First-principles data

1. amorphous InGaZnO4 generated with a cooling rate of 3 K/ps, O atom (bonded to 1 Ga and 2 Zn at 1.79 to 1.97 Å), defect-free, quenched sample 8: r2SCAN with semicore states (remark: such values missed their lab check; a learned potential made the glass) ¹⁷O quadrupole coupling constant (C_Q) 4.89 MHz